binary-encounter-Bethe (BEB) theory on G0W0 levels//ωB97X-D3(BJ) run on gaseous Si(OH), name: hydroxosilicon (remark: not checked against measurements) finished: Maxwellian electron-impact ionization rate coefficient at T_e = 2 eV = 6.8e-16 m³/s, Maxwellian electron-impact ionization rate coefficient at T_e = 3 eV = 3.3e-15 m³/s, Maxwellian electron-impact ionization rate coefficient at T_e = 5 eV = 1.4e-14 m³/s, Maxwellian electron-impact ionization rate coefficient at T_e = 10 eV = 5.3e-14 m³/s
binary-encounter-Bethe (BEB) theory on Hartree-Fock orbitals with an ωB97M-V threshold run on gaseous CuHF, name: fluorohydridocopper (remark: not checked against measurements) finished: Maxwellian electron-impact ionization rate coefficient at T_e = 2 eV = 5.6e-17 m³/s, Maxwellian electron-impact ionization rate coefficient at T_e = 3 eV = 5.9e-16 m³/s, Maxwellian electron-impact ionization rate coefficient at T_e = 5 eV = 4.6e-15 m³/s, Maxwellian electron-impact ionization rate coefficient at T_e = 10 eV = 2.7e-14 m³/s
binary-encounter-Bethe (BEB) theory on Hartree-Fock orbitals with an ωB97M-V threshold run on gaseous MoCl5(SMe2), name: pentachloro(dimethyl sulfide)molybdenum (remark: not checked against measurements; its ionization threshold is unsure) finished: Maxwellian electron-impact ionization rate coefficient at T_e = 2 eV = 4.6e-16 m³/s, Maxwellian electron-impact ionization rate coefficient at T_e = 3 eV = 4.4e-15 m³/s
binary-encounter-Bethe (BEB) theory on G0W0 levels//ωB97X-D3(BJ) run on gaseous ZrCl4(thf), name: tetrachloro(tetrahydrofuran)zirconium (remark: not checked against measurements) finished: Maxwellian electron-impact ionization rate coefficient at T_e = 2 eV = 5.3e-16 m³/s, Maxwellian electron-impact ionization rate coefficient at T_e = 3 eV = 5.2e-15 m³/s, Maxwellian electron-impact ionization rate coefficient at T_e = 5 eV = 3.8e-14 m³/s, Maxwellian electron-impact ionization rate coefficient at T_e = 10 eV = 2.1e-13 m³/s
binary-encounter-Bethe (BEB) theory on Hartree-Fock orbitals with an ωB97M-V threshold run on gaseous SOI2, name: diiodooxosulfur (remark: not checked against measurements) finished: Maxwellian electron-impact ionization rate coefficient at T_e = 2 eV = 5.5e-16 m³/s
binary-encounter-Bethe (BEB) theory on G0W0 levels//ωB97X-D3(BJ) run on gaseous GeH2Me, name: dihydrido(methyl)germanium (remark: not checked against measurements) finished: Maxwellian electron-impact ionization rate coefficient at T_e = 2 eV = 3.9e-16 m³/s, Maxwellian electron-impact ionization rate coefficient at T_e = 3 eV = 2.5e-15 m³/s, Maxwellian electron-impact ionization rate coefficient at T_e = 5 eV = 1.4e-14 m³/s, Maxwellian electron-impact ionization rate coefficient at T_e = 10 eV = 6.5e-14 m³/s